Simulation summary

Lu4PtCd (space group F-43m), point defect Cd(i)^0, 24 atoms/cell by LDA (VWN) => cell spin magnetic moment 0.000 μ_B, largest local magnetic moment (spin contribution) 0.000 μ_B
tungstia (WO3) (space group P-421m), point defect Au(W), 1 in every 8 substituted by TASK (remark: doubtful) => cell spin magnetic moment 1 μ_B